Computed values

crystal; case; functional; remark; result
interstitial H in amorphous Ga-Zn oxide (Ga:Zn = 5:1); charge +1, as a hydroxyl whose O is bonded to Ga at 1.89 Å, Zn at 2.02 Å, Zn at 2.20 Å, with the next O 1.56 Å from H; r2SCAN; "a learned potential made the glass; this method's wavenumbers just missed their lab check"; "O-H stretching frequency in the harmonic approximation 2878 cm-1; O-H bond length 1.007 Å; net charge on H by Bader partitioning 0.63 e"
free pair of neutral beryllium and vanadium atoms; head-on impact, CM-frame energies, lowest electronic state obtained; scalar-relativistic Hartree-Fock; not checked against measurements; "closest-approach distance at 3 eV 1.680 Å; closest-approach distance at 10 eV 1.254 Å; closest-approach distance at 30 eV 0.929 Å; closest-approach distance at 100 eV 0.680 Å; closest-approach distance at 300 eV 0.4631 Å; closest-approach distance at 1000 eV 0.2856 Å"
amorphous oxide with a metal composition of In:Ga:Zn = 1:3:6; "O atom (bonded to 3 Zn; 3.04 Å from the defect) at an O vacancy (charge +2; the missing O was bonded to 2 Ga and 2 Zn; nearest metals Zn at 2.4 Å, Ga at 2.4 Å, Zn at 2.5 Å, Ga at 3.0 Å and Zn at 3.1 Å)"; HSE06 on r2SCAN geometries; "such values missed their lab check; a learned potential made the glass"; ¹⁷O NMR quadrupolar coupling parameter C_Q 5.22 MHz
Ga in place of one Ni atom 2.0 Å below the ferromagnetic Ni(111) surface; -; BEEF-vdW on rescaled rev-vdW-DF2 geometries; the same calculation in rev-vdW-DF2 missed its lab check on pure metals; "incorporation energy of Ga in place of Ni (Ga supplied by gaseous GaH3 minus 3/2 H2, removed atom added to the ferromagnetic Ni crystal) -2.34 eV; segregation energy ΔE_seg referenced to a like site 4.0 Å beneath the surface (negative values favour this site) -0.05 eV"